When MgLa2SiO6 in R-3 is calculated with r²SCAN, the calculated VBM–CBM gap is 4.45 eV.